Simulation summary

Task: estimate the DFT-r2SCAN result for diffusion of Ga along the Σ11 (113)[1-10] symmetric tilt GB in fcc Ir (remark: this method missed its lab check).
Answer: ΔE_sub of Ga relative to the most stable Ga state there 0.00 eV and energy of the Ga–vacancy pair on the Ir lattice sites above the Ga ground-state configuration there 1.19 eV